Calculated properties

r2SCAN+D3(BJ)-ATM gives Y$_{2}$SiSe (space group R$\bar{3}$m) (keeping the Sc$_{2}$SiSe lattice) a DOS near E$_{F}$ (about ±0.2 eV) of 0.229 states/eV per atom and a Fermi-surface average of v$_{F}$ of 5.273 10⁵ m/s.